Pd₃Pt₃Ag₂ in C2/m by DFT-r2SCAN -> absorption of a small sphere in water (400 to 700 nm) 16 μm²/μm³, absorption of a small sphere in water (700 to 1350 nm) 3.0 μm²/μm³
C6H6N10O10 in P21/c by DFT-HSE06 -> calculated least direct gap 2.88 eV, calculated band gap with spin-orbit coupling 2.88 eV
CuNiFe₄O₈ in C2/m by r2SCAN+U -> site moments (Cu) 0.67 μB, site moments (Ni) 1.65 μB
VRuAs in P-62m by DFT-r2SCAN -> largest spin moment within a sphere 1.95 μB